Au2CaPt (P4/mmm) was studied in rev-vdW-DF2, where its formation energy equals -0.61 eV/atom.
Cu3Ge (P63/mmc) was studied in DFT-PBEsol, where its resistivity from phonons at 300 K (in the basal plane) equals 7.935 μΩ cm, its resistivity from phonons at 300 K (along c) equals 6.714 μΩ cm, its electron-phonon coupling constant λ equals 0.292 and its electrons' mean free path at 300 K equals 13.08 nm.
O5SbV (P4/nmm) was studied in rVV10 (remark: doubtful: it relaxed to a cell whose proportions differ from the given one's by over 8%), where its lowest optical phonon at the zone centre (negative if imaginary) equals -95.12 cm⁻¹.
Mn3SiTa2 (R-3m) was studied in DFT-HSE06 (remark: doubtful), where its formation energy equals 0.03 eV/atom.
Within DFT-PBEsol, Ba2H7Tc (Cm) (shear strain of +4.5% between the [001] and [010] directions) (remark: doubtful: the cell may not be fully relaxed) is found to have a lowest optical phonon at the zone centre (negative if imaginary) of 59.62 cm⁻¹.
Within DFT-PBEsol, BrCl2HRb4 (P2/m) (fixed Cs4HCl2Br cell) is found to have a mean electronic relative permittivity of 2.402 and a long-wavelength refractive index (mean over directions) of 1.550.
B2Ba2CdO6 (C2/m) (ε = +3% along [010], all other strain components zero) was studied in DFT-PBEsol, where its static dielectric constant equals 14.8.
F6OsPb (R-3) was studied in MACE-MPA-0 (machine-learned potential) (remark: without LO-TO splitting), where its highest zone-center phonon equals 589 cm-1.